Calculated properties

Formula  Space group  System  Theory  Remark  Result
ordered K1.5Na0.5Mo0.5W0.5O4  No. 156  uniaxial strain ∥ [11-20]: +1%  DFT (r2SCAN)  -  theoretical energy band gap 5.02 eV
Cd3ZnS3Te  P3m1  -  SCAN+rVV10  doubtful: it includes the strain energy of another functional's geometry  formation energy -0.66 eV/atom
tetragonal scheelite BiVO4  -  uniaxial strain ∥ [001]: +1%  DFT-LDA  -  ΔE vs. the undeformed cell 0.500 meV per atom; uniaxial stress σ (positive in tension) 1.267 GPa
V2CuS4  No. 44  -  MACE-MPA-0 (machine-learned potential)  -  mean atomic volume 18.7 Å^3/atom
Hf3Zr3AuSn  No. 146  -  hybrid DFT (HSE06)  -  D(E) averaged from about 0.4 eV below to about 0.4 eV above EF 0.591 states/eV per atom; highest phonon frequency at q = 0 for the cell used in the calculation 256.7 cm⁻¹; mixing energy relative to Zr6AuSn and Hf6AuSn in the Pm-3 structure 1.103 meV per atom
Ni4InSn7  Amm2  -  DFT (PBEsol)  -  theoretical energy band gap 0.00 eV
L12-ordered Ni3Co  -  under biaxial strain of +1.6% in the (001) plane  PBEsol+DMFT  -  largest lasting magnetic moment of any d shell in the paramagnetic regime 1.430 μ_B; maximum short-time (τ = 0) d-shell moment 1.802 μ_B; m*/m_band 3.073
FeIr2Rh  No. 119  -  DFT (PBEsol)  without LO-TO splitting  maximum zone-center phonon frequency (no LO-TO splitting) 219 cm⁻¹
La3Zr2N4  P-3m1  -  LAK  -  formation energy -1.44 eV/atom
Zr2TiAu  No. 123  under biaxial strain of +0.8% in the (100) plane  DFT (r2SCAN)  -  mean atomic volume 20.2 Å^3/atom
Mg3Ta2NbN6  No. 12  -  DFT (PBEsol)  -  mean atomic volume 10.3 Å^3/atom
ordered In0.5Al0.5S0.5Se0.5  No. 6  -  HSE06+D3  -  highest phonon frequency at q = 0 for the cell used in the calculation 448.2 cm⁻¹